First-principles data

Al2PAs in No. 166 by DFT (PBEsol) → DOS within ~0.2 eV of EF 0.315 states/eV per atom
(10-10) Pd2ZrBaSb2 surface in No. 164, slab thickness = 11.8 Å by r2SCAN+SOC → DOS within ~0.2 eV of EF 0.345 states/eV per atom
(10-10) InPt2Ba surface in No. 194, slab thickness = 12.0 Å by DFT (PBEsol) → DOS within ~0.2 eV of EF 0.574 states/eV per atom
Sn4Rh in No. 125 by DFT (PBEsol) → DOS within ~0.2 eV of EF 0.378 states/eV per atom, isotropic shear modulus μ (Hill approximation) 31.36 GPa, VRH-averaged elastic modulus E 82.55 GPa, elastic stiffness coefficient c11 119.7 GPa, elastic stiffness coefficient c12 57.17 GPa, elastic stiffness coefficient c13 59.79 GPa
(0001) Ti3AsSe3 surface in No. 176, slab thickness = 8.8 Å by DFT (r2SCAN) → DOS within ~0.2 eV of EF 1.042 states/eV per atom
Cu7Ag3 in No. 47 by DFT (PBEsol) → DOS within ~0.2 eV of EF 0.304 states/eV per atom
(110) NiMo4Ta5 surface in No. 123, slab thickness = 4.5 Å by hybrid DFT (HSE06) → DOS within ~0.2 eV of EF 0.714 states/eV per atom
(10-10) Bi2ZnLa6 surface in No. 189, slab thickness = 22.4 Å by DFT (LDA) → DOS within ~0.2 eV of EF 1.554 states/eV per atom
CrN in I4/m by hybrid DFT (HSE06) → DOS within ~0.2 eV of EF 0.460 states/eV per atom
LaFeO3 in R-3c, (11-20) surface, 8.2 Å film by DFT (PBEsol) → DOS within ~0.2 eV of EF 0.452 states/eV per atom, spin polarisation of the electronic states near the Fermi level -72.97 %, maximum site-projected spin moment 2.880 μ_B
(100) Pd3Se2 surface in No. 63, slab thickness = 5.4 Å by DFT (r2SCAN) (remark: doubtful) → DOS within ~0.2 eV of EF 0.431 states/eV per atom
CoCu2Al8 in C2/m, (001) surface, 5.0 Å film by vdW-DF-C09 → DOS within ~0.2 eV of EF 0.408 states/eV per atom
Zn6Ir3Mg2, (100) film, about 9 Å thick, orientation given in the ordered crystal's axes, with cadmium in place of the outermost magnesium by DFT (r2SCAN) → DOS within ~0.2 eV of EF 0.430 states/eV per atom
(010) AlAg2 surface in No. 8, slab thickness = 5.8 Å by DFT (LDA) (remark: doubtful) → DOS within ~0.2 eV of EF 0.255 states/eV per atom
(110) MoNb4Ta4 surface in No. 139, slab thickness = 13.8 Å by hybrid DFT (HSE06) → DOS within ~0.2 eV of EF 1.018 states/eV per atom
(11-20) SnY2C surface in No. 194, slab thickness = 3.6 Å by DFT (PBEsol) (remark: doubtful) → DOS within ~0.2 eV of EF 0.164 states/eV per atom
(010) Al2InNiIr2Ti3 surface in No. 38, slab thickness = 6.2 Å by r2SCAN+rVV10 → DOS within ~0.2 eV of EF 1.012 states/eV per atom
(10-10) InPdGd surface in No. 189, slab thickness = 6.6 Å by DFT (r2SCAN) → DOS within ~0.2 eV of EF 0.696 states/eV per atom, spin polarisation of the electronic states near the Fermi level 27.36 %, maximum site-projected spin moment 7.319 μ_B
BaTiRhP2 in I-4m2, (100) surface, 5.9 Å film by DFT (PBEsol) → DOS within ~0.2 eV of EF 0.750 states/eV per atom
(10-10) Hg2U surface in No. 191, slab thickness = 8.8 Å by hybrid DFT (HSE06) → DOS within ~0.2 eV of EF 0.532 states/eV per atom, spin polarisation of the electronic states near the Fermi level -1.52 %, maximum site-projected spin moment 2.784 μ_B
TaHfS2Se2 in No. 10 by r2SCAN+rVV10 → DOS within ~0.2 eV of EF 0.332 states/eV per atom
GaRh3, (111) film, ~13 Å thick, outermost Ga replaced by Pt by DFT (PBEsol) → DOS within ~0.2 eV of EF 1.211 states/eV per atom
(100) ZnHfMg surface in No. 129, slab thickness = 6.4 Å by r2SCAN+SOC → DOS within ~0.2 eV of EF 0.694 states/eV per atom
Fr2WBr6 in Fm-3m, (111) surface, 6.2 Å film by r2SCAN+rVV10 → DOS within ~0.2 eV of EF 1.464 states/eV per atom